* added Zn atom in a-Ta75Si25, starting positions at the largest voids, after relaxation, mean over sites: r²SCAN (remark: a learned potential made the glass) net atomic charge of Zn from Bader analysis, saddle point of the easiest hop -0.65 e, volume of the Bader basin of Zn at the easiest hop's saddle 14.7 Å^3, atomic magnetic moment of Zn at the saddle of the minimum-barrier hop 0 Bohr magnetons, distance from Zn to its nearest atom at the easiest hop's saddle 2.39 Å
* hexagonal tantalum mononitride in P-62m, No. 189, migration of the Zn interstitial: r²SCAN Bader atomic charge of zinc in the transition-state configuration 0.18 e, Zn magnetic moment at the saddle point 0 Bohr magnetons, transition-state relaxation volume 17.1 Å^3, d_min(Zn-N) at the TS 1.86 Å, d_min(Zn-Ta) at the TS 2.22 Å